Simulation summary

r²SCAN gives a Zn atom (bonded to 5 O; to 4 O without the defect; 3.70 Å from the defect) at an O vacancy (charge +2; the missing O was bonded to 1 In and 2 Ga; nearest metals Ga at 1.6 Å, Ga at 2.1 Å, In at 2.3 Å, In at 3.3 Å and Zn at 3.6 Å) in a-InGaZnO₄ cooled at a rate of 270 × 10¹² K/s (remark: not checked against measurements; a learned potential made the glass; includes a lasting rearrangement of the glass; without the cell's charged background, about 0.2 eV higher per unit of positive charge; with the core hole its sign may differ) a Zn 1s binding energy shift in the initial-state approximation, relative to the Zn mean in the pristine film of 0.00 eV and a Zn 1s binding energy shift without final-state effects, relative to the same atom in the absence of the defect of -0.03 eV.